First-principles data

According to r2SCAN, an O vacancy (charge +1; the missing O was bonded to 3 In; nearest metals In at 1.8 Å, In at 2.3 Å, In at 2.4 Å, Ga at 2.9 Å and Ga at 3.5 Å) in amorphous InGaZnO4 (cooled at 3 K/ps) (remark: not checked against measurements; a learned potential made the glass; it may ionize in a larger cell; this form is never the stable one in HSE06) has a standard deviation of the full EPR spectrum due to In, Ga and H hyperfine splittings of 441.5 mT, an RMS field spread σB of the whole In, Ga and H EPR hyperfine pattern about its center of gravity (largest single-nucleus contribution excluded) of 45.8 mT and a fractional spin participation ratio in a supercell of approximately 170 atoms of 0.050.